DFT results

We ran r²SCAN on V_P⁰ in CsSbP₂O₈ (P-3) (supercell of 36 atoms) and found that its total spin magnetic moment of the cell is 1 μ_B and its largest single-site spin moment (m_max) is 0.566 μ_B. When the (010) face of In₃P₂Sb (Imm2) (12.9-Å-thick slab) is calculated with r²SCAN+D3(BJ), the VBM depth below vacuum is 4.78 eV.